Simulation summary

Crystal, Symmetry, Case, Theory, Remark, Result
gas-phase reaction SiH3(OtBu) → SiH3(OH) + Me2C=CH2, -, -, transition-state theory on ωB97M(2)//PBE0-D3(BJ), not checked against measurements, log10 of the high-pressure-limit rate constant in s⁻¹ at 200 °C -12.4; log10 of the high-pressure-limit rate constant in s⁻¹ at 300 °C -7.8; log10 of the high-pressure-limit rate constant in s⁻¹ at 400 °C -4.6
"model of the native oxide film on cobalt, wurtzite CoO(0001) with bridging OH at a surface density of 5.7 nm⁻²", -, "reaction HfCl4 → HfCl3* + Cl* at a full inhibitor layer of butanethiol (bound by BuSH + OH* → C4H9S* + H2O; 5.7 per nm²), cell footprint 1.40 nm², gas pressure set to 10 Pa", transition-state theory on optB88-vdW//r2SCAN+rVV10, "not checked against measurements; a structure isn't fully relaxed; from a constrained structure, not a true saddle; the final products' energy is unknown; this method nearly closes the oxide's gap; with estimated vibrations", "log10 of the net turnover frequency in s⁻¹ at 150 °C, neglecting competing reactions -36.9; log10 of the net turnover frequency in s⁻¹ at 250 °C, neglecting competing reactions -30.0; log10 of the net turnover frequency in s⁻¹ at 350 °C, neglecting competing reactions -25.3"
gaseous W(NH2)2, -, name: diamidotungsten, binary-encounter-Bethe (BEB) theory on Hartree-Fock orbitals with an ωB97M-V threshold, not checked against measurements; Hartree-Fock's electronic state may differ from DFT's; a ground state's spin is unsure, maximum total electron ionization cross section σ_max 11.1 Å²; electron kinetic energy at the ionisation cross-section peak (E_peak) 70 eV
gas-phase ion-pair formation e⁻ + BMe3(OH2) → BMe2(OH2)⁺ + CH3⁻ + e⁻, -, -, B2GP-PLYP-D3(BJ)//ωB97X-D3(BJ), not checked against measurements, 0 K thermochemical threshold energy 8.78 eV
Au_6 cluster on the clean MgO(100) surface, -, no chemical reaction with the support, r2SCAN+rVV10, "this method missed its lab check; a larger cell may hold a lower, longer shape; the flat form isn't level", energy of the heaped or upright form less the flat-lying form -0.17 eV
amorphous In-Ga-Zn oxide (In:Ga:Zn = 4:2:3), -, "In atom (bonded to 6 O at 2.09 to 2.47 Å), defect-free, quenched sample 3", r²SCAN, "such values missed their lab check, which had only other elements; a learned potential made the glass", ¹¹⁵In quadrupolar coupling constant C_Q -234 MHz; quadrupolar asymmetry 0.72
β-Si3N4, P63/m, "B on Si's site next to P on Si's site, charge 0, C1 symmetry, local vibrational mode: the 3rd highest of 6, mostly of atoms other than the defect's P and B, in a phonon gap", HSE06 at r2SCAN's lattice, "its lab check passed, but had no case like this", ω_harm 818 cm-1
"substrate-free ZrO2 film with a thickness of 6 cation layers, cut parallel to the (001) plane of the polar Pca21 crystal", -, "polar axis ∥ c, per 1×2 cell of 53 Å²: 2 OH⁻ on the positive face, 2 H⁺ on the negative face, 1 Sr-for-Zr substitutions, 1 O vacancy, with Sr in the surface cation layer at the negative end of the polarization", r2SCAN on r2SCAN+rVV10 geometries, not checked against measurements; sensitive to the arrangement of H, Δ[E_vac(+P face) − E_vac(−P face)] on doping -0.75 eV
"Si(111), with one H on each top Si atom", -, "etch step (*Si)SiH3 → *SiH + SiH2(g) (SiH2 leaving), 1.15 nm² cell", r2SCAN+rVV10, a structure isn't fully relaxed, "d_Si-H (new bond, product) 1.50 angstrom"
single Ti-for-Si substitution 3.0 Å under the mixed Co–Si termination of CoSi(100), -, -, r2SCAN+rVV10 on rescaled rev-vdW-DF2 geometries, the same calculation in rev-vdW-DF2 missed its lab check on pure metals; the slab may have a lower magnetic state, "E_seg (vs. equivalent site 4.4 Å deep, negative when this site is preferred) -0.04 eV"
"clean Si(001)-(2×1) with a single substitutional Sn in the top layer, at the nearest equivalent site not directly bonded to the reaction site", -, "reaction GeH4(g) → GeH3* + H* (dissociative adsorption) at the two atoms of one dimer (bare Si and bare Si), surface cell area 2.36 nm²", r2SCAN+rVV10, -, transition-state interatomic distance of the Ge–Si bond made in the reaction 2.96 angstrom; transition-state interatomic distance of the H–Si bond made in the reaction 1.60 angstrom; transition-state interatomic distance of the Ge–H bond broken in the reaction 1.81 angstrom; lower bound on the imaginary frequency of the transition state 214 cm-1
conversion of HF + Sn(OH)3(OGa(OH)2(H2O)) to Ga(OH)3(H2O) + SnF(OH)3 in water, -, "undissociated solutes at 1 mol L⁻¹ in pure water, no explicit solvent molecules", LC-ωPBE-D3(BJ)/SMD//B3LYP-D4, checked against only a few measurements; the continuum hydrates HF too weakly, free energy of reaction ΔG_r (T = 25 °C) -26.4 kJ mol⁻¹
bare TiN(100), -, "reaction Hf(MeCp)2Me(OMe) → Hf(MeCp)2Me* + OMe* (Hf(MeCp)2Me(OMe) = methoxo(methyl)bis(methylcyclopentadienyl)hafnium), 1.16 nm² cell", r2SCAN+rVV10, -, transition-state Bader charge of the reacting Ti atom 1.90 e; transition-state Bader charge of the reacting Hf atom 2.12 e; transition-state Bader charge of the reacting O atom -1.22 e
bare anatase TiO2(101) slab, -, "ordered monolayer of the amine C4H11N (R-NH2 → RNH2*, R = butyl), surface density 5.17 molecules per nm², 2 in each cell", BEEF-vdW on rev-vdW-DF2 geometries, not checked against measurements, monolayer formation energy per molecule from the uncoated substrate and the vapor (negative values favorable) -1.02 eV
antiparallel bilayer of MoSe2 on WSe2 midway between AbA BaB and AbA CbC stacking, -, "atomic planes listed from the bottom, A/B/C for anions, layers strained to share one in-plane unit cell", r2SCAN+rVV10, not checked against measurements, stacking energy relative to AbA BaB 23.10 meV per unit cell; interlayer gap Δz between the interfacial atomic planes 3.401 angstrom; potential step (top vacuum minus bottom vacuum) -30.6 mV
"AlN(10-10) with coadsorbed NH2 and H, one on each first-layer Al and N atom, respectively", -, "surface N atom (bonded to 2 H and Al, and to Al of the adsorbate; donating an H bond to N; level with the adsorbate-free surface's top heavy atom) beside the adsorbed product of the step N-H* + N-AlEt2* → (N)2AlEt* + C2H6 (earlier: AlEt3 monomer binds at N-H and loses Et as C2H6), θ = 1.08 nm⁻²", r2SCAN+rVV10, the product may have lower forms, min. N-H bond distance 1.02 angstrom; largest bond length d(N–H) 1.03 angstrom; N-Al bond distance 1.89 angstrom; N(surface)-Al(adsorbate) bond distance 1.91 angstrom; H···N distance of the donated hydrogen bond 1.93 angstrom
gas-phase reaction BiH2(SH) → BiH2 + SH, -, -, a collision-limit estimate on ωB97M(2)//PBE0-D3(BJ), not checked against measurements, upper limit of log10 k∞ (k∞ in s⁻¹) at 200 °C -8.0; upper limit of log10 k∞ (k∞ in s⁻¹) at 300 °C -3.7; upper limit of log10 k∞ (k∞ in s⁻¹) at 400 °C -0.6
SiH2F2* dissociation to SiHF2* + H* on Si-terminated IrSi(011) (cell axes ordered b < a < c), -, -, RPBE//rev-vdW-DF2, not checked against measurements, "energy change of the surface reaction, each species adsorbed on its own -1.33 eV"
gas-phase oxidative addition Ir(acac)(cod) + NH3 → IrH(acac)(NH2)(cod), -, "acac: acetylacetonate, cod: 1,5-cyclooctadiene", ωB97X-D3(BJ), -, "Ir Hirshfeld charge (first reactant) 0.20 e; d(N–H) of the reacting bond in the second reactant 1.01 angstrom; N-H Mayer BO (reacting bond, reactant 2) 1.00; Hirshfeld atomic charge q(N) in the second reactant -0.33 e"
gaseous IrCl3(OH), -, name: trichloro(hydroxo)iridium, PBE0-D3(BJ)//ωB97X-D3(BJ), -, E_el(doublet) − E_el(quartet) 0.27 eV
aqueous Si-O scission with NH2O⁻ as the etching species (Si(OSiH3)(OH)2-OSiH3 cluster for SiO2), -, "microsolvated by 3 extra waters, 1 mol/L etchant, associative route", LC-ωPBE-D3(BJ)/SMD//B3LYP-D4, this method missed its lab check, "G_rel of the reactant complex (RC) at 25 °C, with the infinitely separated reactants set to zero -27.0 kJ mol⁻¹; Gibbs free energy of the first transition state (Si-O bond formation) relative to the separated reactants at 25 °C 27.3 kJ mol⁻¹; free energy of the adduct intermediate relative to the isolated reactants at 25 °C -1.4 kJ mol⁻¹; G(TS2) − G(separated reactants) for the Si–O bond-breaking step at 25 °C 37.8 kJ mol⁻¹; relative free energy of the product complex (PC) at 25 °C, with the sum of the isolated reactants set to zero -4.3 kJ mol⁻¹"
oxygen vacancy in TiN(001)/m-HfO2(010)/TiN(001) stack with 7.5 extra O atoms per nm², -, "3-fold Hf-coordinated site in m-HfO2, 4.1 Å from the electrode's outermost plane at interface 1, 9.4×10¹³ cm⁻²", HSE06, one site in one model; the defect moves or rebonds away from this site; includes another atom's leaving its site; only metastable here, "number of electrons the electrode gains from the defect, from Bader analysis 0.42; d_min(Hf–Hf) across the vacancy 3.54 angstrom"
monoclinic polymorph of HfO2 (space group P21/c), -, "+1% biaxial strain relative to the polar phase's (101) plane, lowest-energy orientation for this phase", r²SCAN, not checked against measurements; the monoclinic phase is strongly distorted, minimum pseudocubic lattice parameter 5.080 angstrom; intermediate pseudocubic lattice parameter 5.134 angstrom; longest pseudocubic lattice constant 5.555 angstrom
the gas-phase reaction SiI3OCH3 → SiIOCH3 + I2, -, -, PBE0-D3(BJ), the same calculation in ωB97M-V missed its lab check on main-group barriers; the saddle lies below the separated products, activation enthalpy of an individual reaction step at 298 K 282.9 kJ mol⁻¹; single-step activation entropy at 298 K and 1 bar 15 J/(mol K)